First-principles data

transition-state theory on rev-vdW-DF2//r2SCAN+rVV10 run on clean Ru(0001) surface, tricarbonyl(trimethylenemethane)ruthenium adsorbed on a full inhibitor layer of butylamine (bound by BuNH2 → C4H10N* + ½ H2; 2.5 per nm²), 1.57 nm² cell (remark: not checked against measurements; it binds more strongly between the inhibitors; with estimated vibrations) finished: decadic logarithm of the molecular desorption rate constant in s⁻¹ at 150 °C = 12.6
transition-state theory on rev-vdW-DF2//r2SCAN+rVV10 run on bare (100) face of TiN, Mo(CO)6 adsorbed on a full inhibitor layer of N,N-dimethylaniline (bound by PhNMe2 → C8H10N* + ½ H2; 2.2 per nm²), less one molecule per cell,, 1.78 nm² cell (remark: not checked against measurements; its electronic state is in doubt; with estimated vibrations) finished: Arrhenius parameter Ea of molecular desorption at 250 °C = 1.17 eV, decadic logarithm of the molecular desorption rate constant in s⁻¹ at 150 °C = 5.0, decadic logarithm of the molecular desorption rate constant in s⁻¹ at 250 °C = 7.6, decadic logarithm of the molecular desorption rate constant in s⁻¹ at 350 °C = 9.4
ωB97M-V//r2SCAN+rVV10 run on amorphous HfO2 slab terminated by 6.7 F per nm², reaction F* + Hf(NMe2)4 → NMe2* + HfF(NMe2)3 (Hf(NMe2)4 = tetrakis(dimethylamido)hafnium), 1.19 nm² cell (remark: r2SCAN+rVV10 missed its lab check on barriers; crowded by its periodic images; one patch of a glass that a learned potential made; the slab has a lower form) finished: activation barrier from the adsorbed state = 0.53 eV, ΔETS (vs. separated reactants) = -2.51 eV
transition-state theory on optB88-vdW//r2SCAN+rVV10 run on amorphous SiO2 film surface with an areal OH density of 4.1/nm², reaction Mo(MeCp)(CO)2(NO) → Mo(MeCp)(CO)(NO)* + CO (Mo(MeCp)(CO)2(NO) = dicarbonyl(methylcyclopentadienyl)(nitrosyl)molybdenum) at a full inhibitor layer of acetic acid (bound by AcOH + OH* → C2H3O2* + H2O; 3.4 per nm²), less one molecule per cell,, 1.45 nm² cell, gas at 10 Pa (remark: not checked against measurements; an unconfirmed saddle; one patch of a glass that a learned potential made; the slab has a lower form; with estimated vibrations) finished: log₁₀ of the net reaction rate per surface site (s⁻¹) at 150 °C, side reactions ignored = -12.0, log₁₀ of the net reaction rate per surface site (s⁻¹) at 250 °C, side reactions ignored = -10.1, log₁₀ of the net reaction rate per surface site (s⁻¹) at 350 °C, side reactions ignored = -8.8